DFT results

TaV14Mo (Cmmm)
functional: r2SCAN
net magnetization: 0.00 μB per atom

MnSnF4 (P-1)
functional: r2SCAN+U
net magnetization: 0.00 μB per atom

La2Co2Br (P-6m2)
functional: r2SCAN
net magnetization: 0.52 μB per atom

Heusler GdAg2In
functional: r2SCAN
net magnetization: 0.00 μB per atom

TlFe2Se2 (Cmcm)
functional: r2SCAN
net magnetization: 0.00 μB per atom

CH4EuNaO7P2 (P21/c)
functional: r2SCAN+rVV10
net magnetization: 0.38 μB per atom

Cs2PuI4Br2 (C2/m)
functional: r2SCAN+U
net magnetization: 0.00 μB per atom

V6Cr5Fe (Immm)
functional: r2SCAN
net magnetization: 0.22 μB per atom

V8Rh (I4/mmm)
functional: r2SCAN
net magnetization: 0.05 μB per atom

Sc5Mg (P4/mmm)
functional: r2SCAN
net magnetization: 0.28 μB per atom

LiTl2GdCl6 (P-1)
functional: r2SCAN+rVV10
net magnetization: 0.70 μB per atom

Ni3Pt4Al2 (C2/m)
functional: r2SCAN
net magnetization: 0.22 μB per atom